Calculated properties

- SrMn2As2 in P-3m1, no spin: DFT-PBEsol (remark: doubtful) lattice constant c 7.403 Å